Calculated properties

Task: estimate the r2SCAN result for rhombohedral Ga₄Cl₇ in R3̄m (at 6 GPa).
Answer: volumetric change -19.28 %

Task: estimate the PBEsol result for tetragonal CrTeO₆ in P4mm (at 5 GPa).
Answer: volumetric change -3.098 %

Q: What does PBE+D3(BJ) give for trigonal Ga₄TeSe₃ in P3m1 (at 4 GPa)?
A: The volumetric change is -9.165 %.

Task: estimate the r2SCAN result for hexagonal Mo₅W₃N₈ in P6̄m2 (at 2 GPa).
Answer: volumetric change -0.524 %

Task: estimate the r2SCAN+D3(BJ) result for trigonal GaB₅N₃P₃ in P3m1 (at 1.5 GPa).
Answer: volumetric change -1.276 %

Q: What does PBEsol give for Zr5CN4 in R-3m (at 4 GPa)?
A: The volumetric change is -1.474 %.

Task: estimate the PBE result for trigonal Ti₃YLa₂O₉ in P3̄m1 (at 6 GPa).
Answer: volumetric change -3.033 %

Q: What does rev-vdW-DF2 give for B6N5P in R32 (at 1 GPa)?
A: The volumetric change is -2.982 %.

Q: What does PBE give for tetragonal Mo₆TaTi in P4/mmm (at 1.5 GPa)?
A: The volumetric change is -0.636 %.

Task: estimate the rev-vdW-DF2 result for trigonal Ge₂As₂Te₅ in P3̄m1 (at 0.5 GPa).
Answer: volumetric change -1.134 %

Q: What does r2SCAN give for rhombohedral TiMg₂GeO₆ in R3 (at 15 GPa)?
A: The volumetric change is -6.768 %.

Task: estimate the PBE+D3(BJ) result for trigonal PtSeTe in P3m1 (at 1.5 GPa).
Answer: volumetric change -1.920 %